First-principles data

AlYSi(110) surface (I4_1md) (film thickness 7.2 Å) was studied in DFT (LDA), where its work function equals 4.13 eV.
Within LDA+SOC, Rh5Cr(10-10) surface (P-62m) (film thickness 4.0 Å) is found to have a work function of 4.82 eV.